Computed values

Task: estimate the rev-vdW-DF2 result for Ta(CH₃OH)(CH₃O)₄N* on the N-terminated ε-TaN(10-11) surface (remark: this method missed its lab check; some starts fell apart, so it may be short-lived).
Answer: ΔEf (vs. Ta(s), CH₄(g), H₂O(g), NH₃(g), H₂(g)) -2.63 eV

Q: What does PBEsol on r2SCAN geometries give for substitutional La on the Ti site in amorphous Ti₄₇N₃₃O₂₀ (mean over sites) (remark: not checked against measurements; a learned potential made the glass; only 1 site gave a value; sites were chosen for an easy hop of the host's atom)?
A: The binding energy to a neighboring Ti vacancy (positive = attractive) is 0.64 eV, the Em into a neighbouring V_Ti is 0.85 eV and the activation energy of the vacancy hop relative to that of Ti itself (difference in barriers minus vacancy binding) is -1.16 eV.